r²SCAN-D4//ωB97X-D3(BJ) gives gaseous Cu(dmap)2 (name: bis(1-dimethylamino-2-propoxo)copper) (remark: not checked against measurements; the double hybrid and the other functionals disagree) a vertical electron detachment energy of the rearranged anion of 2.19 eV. r²SCAN predicts that the 18 O atoms (those within 4 Å of the defect) at an O vacancy holding two H (charge 0; as two H on metals; the missing O was bonded to 3 In and 1 Zn; nearest metals In at 1.9 Å, In at 2.5 Å, In at 2.5 Å, Zn at 2.6 Å and In at 3.6 Å) in amorphous mixed oxide of indium, gallium and zinc in the atomic proportions 5:1:3 (remark: not checked against measurements; a learned potential made the glass) has an average initial-state O 1s core-level binding energy shift relative to the same atoms in the defect-free structure of -0.06 eV.